LaCuHf2N4 in Cmcm, magnesium replacing copper (Mg_Cu), in equilibrium with the phases into which the crystal would decompose; r2SCAN with HSE06 band edges (remark: further charges may be stable); defect formation energy at the valence band maximum (q = +1) 0.01 eV